We ran r²SCAN+D3(BJ)-ATM on neutral platinum on the rhodium site (Pt_Rh) in Ca3Pt2Rh2Ge4 [Immm] (33-atom supercell, referenced to the pure elements) (remark: doubtful: it includes the strain energy of another functional's geometry) and found that its E_f is 0.0 eV.
We ran DFT (r2SCAN) on a neutral gold self-interstitial (Au_i) in MnAuO3 [P21/m] (30-atom supercell, referenced to the pure elements) (remark: not the ground state) and found that its E_f is 3.7 eV.
We ran DFT (LDA) on a neutral Sb vacancy (4-fold site) in MgLa2Ni4Sb3 [P-4m2] (30-atom cell, from the pure elements) (remark: doubtful: it includes the strain energy of another functional's geometry) and found that its E_f is 4.2 eV.
We ran DFT (PBEsol) on a neutral strontium self-interstitial (Sr_i) in Sr2Zn2Sb2O [P63/mmc] (42-atom supercell, referenced to the pure elements) (remark: doubtful) and found that its E_f is 1.6 eV.
We ran SevenNet-0 (machine-learned potential) on a neutral platinum vacancy defect (v_Pt) in half-Heusler YbPtSb (24-atom supercell, referenced to the pure elements) and found that its E_f is 1.3 eV.
When a neutral B vacancy in H4CuBO4Cl [P4/n] (44-atom cell, from the pure elements) is calculated with DFT (r2SCAN), the E_f is 10.4 eV.
We ran PET-OMat-S (machine-learned potential) on a neutral copper vacancy defect (v_Cu) in Cu2Cr3SbSe8 [R-3m] (28-atom supercell, referenced to the pure elements) and found that its E_f is 0.5 eV.
When neutral calcium on the yttrium site (Ca_Y) in CaYIr2Ga [C2] (35-atom supercell, referenced to the pure elements) is calculated with PET-OMat-S (machine-learned potential), the E_f is 0.7 eV.
When a neutral oxygen vacancy defect (v_O) in BaScIrO6 [P312] (27-atom supercell, referenced to the pure elements) is calculated with DFT (r2SCAN), the E_f is 0.6 eV.
We ran PET-OMat-S (machine-learned potential) on neutral iridium on the zinc site (Ir_Zn) (next to 4 Ir and 6 Zn) in SrIr4Zn8 [C2/m] (26-atom supercell, referenced to the pure elements) and found that its E_f is 0.6 eV.
When a neutral Ag vacancy in RbAgI2 [I-4m2] (36-atom cell, from the pure elements) is calculated with DFT (PBEsol), the E_f is 0.9 eV.
When a neutral oxygen vacancy defect (v_O) (site 3 of 4) in Ba3ZrTa2O9 [P4/mmm] (30-atom supercell, referenced to the pure elements) is calculated with MACE-MPA-0 (machine-learned potential), the E_f is 5.8 eV.
We ran r²SCAN+rVV10 on a neutral W interstitial in W2SSe3 [P3m1] (48-atom cell, from the pure elements) and found that its E_f is 5.6 eV.
We ran AM05 on a neutral carbon interstitial (C_i) in alpha-molybdenum diboride (Mo-rich limit, 24-atom supercell) (remark: doubtful: it includes the strain energy of another functional's geometry) and found that its E_f is 4.4 eV.
When a neutral Ru vacancy (next to 7 Al, 1 P and 6 Ru) in Ru6Al5P [Immm] (24-atom cell, from the pure elements) is calculated with r²SCAN+D3(BJ)-ATM, the E_f is 1.9 eV.
We ran PET-OMAD-S (machine-learned potential) on a neutral Ag-on-Sn antisite (site 1 of 2) in RuAgSn4 [Fmmm] (24-atom cell, from the pure elements) and found that its E_f is 0.8 eV.
We ran MS-PBEl on a neutral sulfur vacancy defect (v_S) (site 6 of 6) in Li2In2SiS6 [Cc] (44-atom supercell, referenced to the pure elements) (remark: doubtful: it includes the strain energy of another functional's geometry) and found that its E_f is 2.1 eV.
We ran hybrid DFT (HSE06) on neutral indium on the antimony site (In_Sb) (site 5 of 8) in InGa6AlSb8 [P1] (32-atom supercell, referenced to the pure elements) (remark: doubtful: it includes the strain energy of another functional's geometry) and found that its E_f is 1.8 eV.
We ran DFT (r2SCAN) on a neutral O vacancy (site 1 of 4) in V3NiO8 [C2] (24-atom cell, from the pure elements) (remark: doubtful: it includes the strain energy of another functional's geometry) and found that its E_f is 5.0 eV.
When a neutral Ga-on-Zr antisite (8-fold site) in Zr3Ru4Ga [P4/mmm] (32-atom cell, from the pure elements) is calculated with MS1 (remark: doubtful: it includes the strain energy of another functional's geometry), the E_f is 0.6 eV.
When a neutral sulfur vacancy defect (v_S) (site 2 of 3) in WSn3S4Se4 [Cm] (24-atom supercell, referenced to the pure elements) is calculated with DFT (r2SCAN), the E_f is 1.7 eV.
We ran DFT (r2SCAN) on neutral gallium on the iron site (Ga_Fe) (next to 4 Fe and 4 Ni) in Fe2NiGa inverse Heusler alloy (32-atom supercell, referenced to the pure elements) (remark: doubtful: it includes the strain energy of another functional's geometry) and found that its E_f is 0.2 eV.
When a neutral arsenic vacancy defect (v_As) (site 4 of 7) in InGa5AlAs7 [R3m] (42-atom supercell, referenced to the pure elements) is calculated with AM05 (remark: doubtful: it includes the strain energy of another functional's geometry), the E_f is 3.0 eV.
When a neutral oxygen self-interstitial (O_i) in MgZnGa4O8 [C2/m] (28-atom supercell, referenced to the pure elements) is calculated with DFT (PBEsol), the E_f is 2.3 eV.